Simulation summary

Calculations on lanthanum-site hafnium paired with interstitial oxygen in hexagonal La2O3 (charge +2, spin 1/2, about C1 symmetry, nucleus: La with 8 O at 2.34 to 3.03 Å, 2.77 Å from the atom with the most spin) with r2SCAN on HSE06 geometries (remark: the isotropic part lacks core polarization) yield an A_iso(¹³⁹La) of -15.8 MHz and a b(¹³⁹La) (A∥ = a_iso + 2b) of -1.15 MHz.